Computed values

AgLa₄SiN (space group Cmcm, #63) was studied in DFT (r2SCAN), where its colour CIELAB (L*) equals 73, its colour CIELAB (a*) equals 2, its colour CIELAB (b*) equals 2 and its colour CIELAB (C*) equals 2.
MgPd6Cu5 (space group Immm) was studied in DFT (r2SCAN), where its colour CIELAB (L*) equals 83, its colour CIELAB (a*) equals 0.00, its colour CIELAB (b*) equals 5 and its colour CIELAB (C*) equals 5.
SnIn₄Zn₃Ba₂ (space group P4̄m2, #115) was studied in DFT (r2SCAN), where its colour CIELAB (L*) equals 81, its colour CIELAB (a*) equals 0.00, its colour CIELAB (b*) equals -2 and its colour CIELAB (C*) equals 2.
Within DFT (r2SCAN), Zn₂Au₃La₂ (space group Cmcm, #63) is found to have a colour CIELAB (L*) of 80, a colour CIELAB (a*) of 0.00, a colour CIELAB (b*) of 5 and a colour CIELAB (C*) of 5.